DFT results

polar orthorhombic (Pca21) HfO₂ with Gd on 6.25% of the cation sites and compensating vacancies on 1.56% of the O sites, (001) film, biaxial strain ε = -1%, one quasi-random cation arrangement in a Hf₃₀Gd₂O₆₃ cell by r2SCAN+rVV10 → mean atomic charge of Gd from Bader analysis 2.19 e, mean atomic charge of Hf from Bader analysis 2.72 e, mean atomic charge of O from Bader analysis -1.37 e
Gd-substituted Pbca Hf₀.₅Zr₀.₅O₂ (antipolar orthorhombic), Gd/(all cations) = 6.25%, compensating O vacancy site fraction = 1.56%, lattice-matched to the polar phase's (001) plane under -3% biaxial strain, own minimum-energy orientation, cation disorder from a single Hf₁₅Zr₁₅Gd₂O₆₃ SQS by r2SCAN+rVV10 → mean atomic charge of Gd from Bader analysis 2.19 e, mean atomic charge of Hf from Bader analysis 2.72 e, mean atomic charge of Zr from Bader analysis 2.68 e, mean atomic charge of O from Bader analysis -1.36 e
Gd–Ga co-doped polar o-phase ZrO₂ (Pca2_1) with Gd on 6.25% and Ga on 6.25% of cation sites, compensated by vacancies on 3.12% of O sites, stress-free, Zr₂₈Gd₂Ga₂O₆₂ SQS supercell, one configuration by r2SCAN+rVV10 → mean atomic charge of Gd from Bader analysis 2.21 e, mean atomic charge of Zr from Bader analysis 2.68 e, mean atomic charge of Ga from Bader analysis 1.99 e, mean atomic charge of O from Bader analysis -1.35 e
polar orthorhombic (Pca21) Hf₀.₅Zr₀.₅O₂ with Gd on 18.8% of the cation sites and compensating vacancies on 4.69% of the O sites, stress-free, Hf₁₃Zr₁₃Gd₆O₆₁ SQS supercell, one configuration by r2SCAN+rVV10 (remark: the polar phase is strongly distorted; a more distorted form of the stress-free polar phase is lower) → mean atomic charge of Gd from Bader analysis 2.20 e, mean atomic charge of Hf from Bader analysis 2.72 e, mean atomic charge of Zr from Bader analysis 2.67 e, mean atomic charge of O from Bader analysis -1.37 e
t-ZrO₂:Gd (P42/nmc) with 6.25% Gd on the cation sublattice and 1.56% charge-compensating V_O on the O sublattice, lattice-matched to the polar phase's (001) plane under +2% biaxial strain, own minimum-energy orientation, cation disorder from a single Zr₃₀Gd₂O₆₃ SQS by r2SCAN+rVV10 (remark: the tetragonal cell is distorted, and is tetragonal only on average) → mean atomic charge of Gd from Bader analysis 2.23 e, mean atomic charge of Zr from Bader analysis 2.68 e, mean atomic charge of O from Bader analysis -1.35 e
m-Hf₀.₅Zr₀.₅O₂ (space group P21/c) with substitutional Gd at 6.25% of cation sites and F at 3.12% of anion sites, stress-free, Hf₁₅Zr₁₅Gd₂O₆₂F₂ SQS supercell, one configuration by r2SCAN+rVV10 → mean atomic charge of Gd from Bader analysis 2.21 e, mean atomic charge of Hf from Bader analysis 2.72 e, mean atomic charge of Zr from Bader analysis 2.69 e, mean atomic charge of O from Bader analysis -1.35 e, mean atomic charge of F from Bader analysis -0.81 e
t-phase Hf₀.₅Zr₀.₅O₂ (space group P42/nmc) with 6.25 cation% Gd and 6.25 cation% Ta, stress-free, Hf₁₄Zr₁₄Gd₂Ta₂O₆₄ SQS supercell, one configuration by r2SCAN+rVV10 → mean atomic charge of Gd from Bader analysis 2.22 e, mean atomic charge of Hf from Bader analysis 2.74 e, mean atomic charge of Zr from Bader analysis 2.70 e, mean atomic charge of Ta from Bader analysis 3.00 e, mean atomic charge of O from Bader analysis -1.35 e